DFT results

compound	symmetry	case	method	elastic strain energy [meV/atom]	uniaxial normal stress (compression negative) [GPa]
WGeSi	Cm, #8	+3% [010] uniaxial strain	MACE-MPA-0 (machine-learned potential)	17.70	12.75